Simulation summary

## L10 TiAl, uniaxial [001] strain of +1%
TPSS results
density of states within about 0.2 eV of the Fermi energy: 0.890 states/eV per atom
mean carrier speed at the Fermi energy: 3.747 10⁵ m/s

## B2 Ca1 S6 Y1 (R-3), at 2 GPa
LDA results
density of states within about 0.2 eV of the Fermi energy: 0.684 states/eV per atom

## S5 Se1 W2 Zr1 (Cm)
LDA results
density of states within about 0.2 eV of the Fermi energy: 0.601 states/eV per atom

## Ag4Sn (C2/m), +2.4% biaxial strain in the (100) plane
GAM results
density of states within about 0.2 eV of the Fermi energy: 0.285 states/eV per atom

## Ge1 Pt4 Si2 Sn1 Sr2 (P-4m2), at 4 GPa
TPSS results
density of states within about 0.2 eV of the Fermi energy: 0.418 states/eV per atom

## RuCo4Al5 (Cmmm), -2.4% biaxial strain in the (001) plane, other dimensions held
r²SCAN results
density of states within about 0.2 eV of the Fermi energy: 0.256 states/eV per atom
energy relative to the unstrained structure: 22.40 meV/atom
average of the two in-plane principal stresses (tension taken as positive): -13.15 GPa

## V3Cr3Ge2 (Pmm2)
AM05 results
density of states within about 0.2 eV of the Fermi energy: 0.486 states/eV per atom

## C1 Ge1 Lu1 Ru2 (Cmcm)
r²SCAN results
density of states within about 0.2 eV of the Fermi energy: 0.463 states/eV per atom

## Ni5Ag4 (I4/mmm), on the lattice of Pd5Ag4
r²SCAN results
density of states within about 0.2 eV of the Fermi energy: 0.837 states/eV per atom
spin polarization near EF: -58.96 %
largest local spin magnetic moment μ_spin: 0.759 μ_B

## S1 Sb4 Sc5 (Immm), uniaxial [010] strain of -2.4%
r²SCAN results
density of states within about 0.2 eV of the Fermi energy: 0.256 states/eV per atom
energy relative to the unstrained structure: 7.816 meV/atom
σ_uniaxial (tensile > 0): -4.434 GPa

## Mo4 Ni1 Ti5 (P4/mmm)
r²SCAN results
density of states within about 0.2 eV of the Fermi energy: 1.254 states/eV per atom

## Al4 Ba1 (I4/mmm), -1.5% biaxial strain parallel to (001)
LDA results
density of states within about 0.2 eV of the Fermi energy: 0.276 states/eV per atom

## Nb1 S3 Se1 Sn1 (P3m1), using the NbPtS3Se cell parameters
optB86b-vdW results
density of states within about 0.2 eV of the Fermi energy: 0.355 states/eV per atom

## Cd2 La3 Sn4 (C2/m)
HSE06 results
density of states within about 0.2 eV of the Fermi energy: 0.364 states/eV per atom

## Pt1 Te2 (P-3m1), -1% biaxial strain parallel to (0001)
LDA results
remark: doubtful: it relaxed to a cell whose proportions differ from the given one's by over 8%
density of states within about 0.2 eV of the Fermi energy: 0.448 states/eV per atom
mean carrier speed at the Fermi energy: 5.522 10⁵ m/s
energy relative to the unstrained structure: 2.712 meV/atom
average of the two in-plane principal stresses (tension taken as positive): -1.803 GPa

## Ga3 Ti2 Zn1 (Cmmm), -1.5% strain along [100], no Poisson relaxation
HISS results
density of states within about 0.2 eV of the Fermi energy: 0.268 states/eV per atom